Calculated properties

Compound, Symmetry, System, Theory, Result
Zr2Te(10-12), P6_3/mmc, -, r2SCAN, surface energy 1.26 J/m2
CdZn4O5, I-4m2, -, "r2SCAN, averaged at 300 K, over all directions", ⟨mh*⟩ 1.95 m0
antiperovskite Co3SnC, Pm-3m, -, r2SCAN, B0 222 GPa
Y15WO18(O2)7, Cm, (120) surface, r2SCAN, surface energy 0.66 J/m2
ZrNbSn, I4/mmm, -, PBEsol, magnetic moment 0.00 μB per atom
LiVO(AsO4) (lithium vanadyl arsenate), P2_1/m, neutral oxygen monovacancy (v_O), r2SCAN+U, vacancy-induced Δμ_tot 0.00 μB
Sr2CdAs2, Cmc21, (130) surface, r2SCAN+rVV10, IP 3.46 eV
Co5Al4Ge, P4/mmm, -, r2SCAN, shear modulus μ 111 GPa; Young modulus 276 GPa
LaSc7In8Se16, C2/m, -, r2SCAN, mass per unit volume 5.19 g/cm^3; energy above the convex hull of competing phases 60 meV atom⁻¹; cohesive energy per atom 4.24 eV per atom
Pt2BiSb, P-6m2, (10-11) surface, r2SCAN+rVV10, surface energy 1.00 J/m2
LaTaON2 (lanthanum tantalum oxynitride), P1, "neutral nitrogen monovacancy (V_N), N-rich", r2SCAN, E_f 3.26 eV
Ca2(Se2O5)(SeO3), P-1, -, r2SCAN+rVV10, computed band-gap energy 3.85 eV